VZn3 on 4H-SiC(000-1) by r2SCAN with HSE06 band edges (remark: this method failed its lab check) -> E$_{c}$ − E$_{F}$ at the interface 1.59 eV, E$_{F}$ − E$_{v}$ at the interface 1.54 eV
cubic barium telluride (100)/tetragonal barium titanate (100) junction by r2SCAN+rVV10 with HSE06 band edges -> ΔE$_{v}$ (BaTe relative to BaTiO$_{3}$) 2.54 eV, ΔE$_{c}$ (BaTe relative to BaTiO$_{3}$) 1.30 eV
TiOs on InAlP2(001) by r2SCAN meta-GGA -> specific interface energy γ$_{i}$ 0.62 J/m²
rhombohedral molybdenum disulfide (0001)/tetragonal tin dioxide (101) by r2SCAN+rVV10 -> work of separation W$_{sep}$ 0.45 J/m², shortest interatomic distance across the interface 2.86 angstrom, interface dipole potential step ΔV -0.56 eV
cubic manganese sulfide (100)/anti-Ruddlesden-Popper Ca$_{4}$P$_{2}$O(001) by r2SCAN+rVV10 -> work of separation W$_{sep}$ 0.77 J/m², shortest interatomic distance across the interface 2.45 angstrom, interface dipole potential step ΔV 0.96 eV
perovskite lanthanum lutetium oxide (100)/orthorhombic antimony selenide (100) junction by r2SCAN+rVV10 with HSE06 band edges -> ΔE$_{v}$ (LaLuO$_{3}$ relative to Sb$_{2}$Se$_{3}$) -1.52 eV, ΔE$_{c}$ (LaLuO$_{3}$ relative to Sb$_{2}$Se$_{3}$) 3.69 eV
Pt$_{3}$Ta in contact with amorphous alumina by r2SCAN meta-GGA (remark: a learned potential made the glass) -> work function of the separated electrode 4.785 eV, rigid work of separation 1.622 J/m²
monoclinic Pt$_{3}$Si(110)/cubic barium oxide (100) by r2SCAN+rVV10 -> shortest interatomic distance across the interface 1.66 angstrom, interface dipole potential step ΔV 3.18 eV
cubic vanadium nitride (100) contact on tetragonal lanthanum oxyfluoride (001) by r2SCAN+rVV10 with HSE06 band edges (remark: this method failed a lab check: a barrier's change between two metals on one substrate) -> E$_{c}$ − E$_{F}$ at the interface 2.91 eV, E$_{F}$ − E$_{v}$ at the interface 3.48 eV
Zr$_{3}$Ir in contact with amorphous silica by r2SCAN with HSE06 band edges (remark: a learned potential made the glass; doubtful) -> E$_{F}$ − E$_{v}$ at the interface 5.686 eV
Bi_Si substitutional impurity at the NiSi(001)∥Si(001) interface, 1.12·10¹⁴ at./cm² by HSE06 hybrid DFT (remark: the contact is strongly strained; the reference site may not be converged; a lone dopant may differ; an idealized interface; the same calculation in r2SCAN failed its lab check) -> interface segregation energy E$_{seg}$ with respect to bulk Si -1.47 eV, interfacial segregation energy relative to bulk NiSi -2.27 eV, transfer energy from bulk Si to bulk NiSi 0.80 eV
Sc$_{3}$FeC$_{4}$ deposited on AlGaN$_{2}$(0001) by r2SCAN with HSE06 band edges (remark: this method failed its lab check) -> E$_{c}$ − E$_{F}$ at the interface 0.01 eV, E$_{F}$ − E$_{v}$ at the interface 4.17 eV
crystalline ScVC$_{2}$ in contact with amorphous hafnium silicate, interfacial oxygen 2 nm⁻² by r2SCAN meta-GGA (remark: a learned potential made the glass; this method failed its lab check) -> metal gate effective work function 3.759 eV
cubic lanthanum oxide (110)/tetragonal Si$_{3}$Ge(112) [diamond structure (110)] junction by r2SCAN+rVV10 with HSE06 band edges -> ΔE$_{v}$ (La$_{2}$O$_{3}$ relative to Si$_{3}$Ge) -3.42 eV, ΔE$_{c}$ (La$_{2}$O$_{3}$ relative to Si$_{3}$Ge) 0.67 eV
triclinic CaGe$_{2}$O$_{5}$(100)/trigonal zirconium disulfide (0001) junction by r2SCAN+rVV10 with HSE06 band edges -> ΔE$_{v}$ (CaGe$_{2}$O$_{5}$ relative to ZrS$_{2}$) -2.38 eV, ΔE$_{c}$ (CaGe$_{2}$O$_{5}$ relative to ZrS$_{2}$) 0.62 eV
hexagonal magnesium diboride (10-11)/hexagonal chromium aluminum carbide (10-10) by r2SCAN+rVV10 -> work of separation W$_{sep}$ 1.91 J/m², shortest interatomic distance across the interface 1.99 angstrom, contact potential V$_{c}$ -0.81 eV